DFT results

1. LaRhIrGe2 (P4/nmm), (100) surface, ending in LaRhIrGe2 over LaRhIrGe2: r²SCAN out-of-plane displacement of outer rhodium atoms (positive away from the slab centre) -0.39 Å, out-of-plane displacement of outer iridium atoms (positive away from the slab centre) 0.09 Å, out-of-plane displacement of outer lanthanum atoms (positive away from the slab centre) -0.22 Å
2. orthorhombic Sr₄Zn₃Al (Pmm2, no. 25), (001)-oriented surface, top layer Sr, then Al: r²SCAN work function Φ 2.1 eV
3. Mg2GaPN4 (Pmn21), (010) surface, ending in 2 Mg over 2 N, from the bulk band edges: r²SCAN conduction band minimum below the vacuum level 1.4 eV
4. tetragonal La₂MoO₆ (I4₁/acd, no. 142), (101)-oriented surface, top layer O, then a half layer of O, La and Mo, from the bulk band edges: r²SCAN conduction band minimum below the vacuum level 3.2 eV
5. chalcopyrite MgSnAs₂, O substitutional on As (OAs), in the growth environment that most promotes this defect: r2SCAN+rVV10 with HSE06 band edges defect formation energy of the +1 charge state for E_F at the valence band edge 2.52 eV, defect formation energy of the 0 charge state for E_F at the valence band edge 2.78 eV, defect formation energy of the -1 charge state for E_F at the valence band edge 3.56 eV
6. InGa3O6 (P-1), (011) surface, ending in Ga over O: r²SCAN surface energy 1.0 J m-2
7. tetragonal SiS₂, Cl substitutional on S (ClS): r2SCAN with HSE06 band edges ZPL position for hole capture by a center of charge 0 2.65 eV, relaxation energy E_rel (hole capture, initial charge 0) 1.10 eV, mean energy of the phonons coupled to hole capture by a centre of charge 0 30 meV, lower-bound Huang-Rhys factor for capture of a hole by the defect with charge 0 36.9, classical hole capture barrier from the configuration coordinate diagram (initial charge 0) 0.55 eV, luminescence band maximum for radiative capture of a hole by the defect with charge 0 1.55 eV
8. double perovskite Ba₂InNbO₆, N substitutional on O (NO), in the growth environment that most promotes this defect: r2SCAN with HSE06 band edges (remark: further charges may be stable) E_form (E_F at midgap) 2.00 eV